DFT results

orthorhombic Fe₄Co₂PdNi [Amm2, No. 38] | EAM (force field) (remark: doubtful: it relaxed to a cell whose proportions differ from the given one's by over 8%) | lowest optical-branch frequency at the BZ center (negative for an imaginary mode) 81.74 1/cm
tetragonal ScPtCo₂ [P4/mmm, No. 123] | HSE06 hybrid DFT | lowest optical-branch frequency at the BZ center (negative for an imaginary mode) 130.2 1/cm
cubic Au₂CoSn [F4̄3m, No. 216] | optPBE-vdW | lowest optical-branch frequency at the BZ center (negative for an imaginary mode) 82.63 1/cm
tetragonal Ni₅Au [P4/mmm, No. 123] | DFT (PBEsol) | lowest optical-branch frequency at the BZ center (negative for an imaginary mode) 78.38 1/cm